DFT results

PBEsol ΔSCF on r2SCAN+rVV10 geometries run on Si(100)-(2×1), with one H on each dimer atom, C atom (in C13H17HfO; bonded to H, 2 C and Hf; one of 8 alike) of the adsorbed product of the step Si-H* + Hf(MeCp)2Me(OMe) → Si-Hf(MeCp)2(OMe)* + CH4, coverage 0.85 per nm² (remark: its lab check passed, but had no case like this; the product may have lower forms) finished: C 1s core-level binding energy (CLBE, from the surface's pre-adsorption vacuum level, aligned to one measured peak) = 289.52 eV
transition-state theory on r2SCAN+rVV10 (no better than guessing on published processes) run on bare W(110) versus amorphous SiO2 with 4.1 OH per nm², initial uptake of (cyclopentadienyl)tris(dimethylamido)hafnium after the inhibitor trimethoxy(propyl)silane (100 Pa; a layer with a one-molecule gap in each cell wherever it stays), precursor at 10 Pa (remark: this method missed its lab check on sticking probabilities; first steps on ideal surfaces, not a film's selectivity; one patch of a glass that a learned potential made; the slab has a lower form; this approach missed its lab check on selectivity) finished: lg of the substrate-to-substrate uptake rate ratio, W(110) divided by SiO2, T = 150 °C = 0.0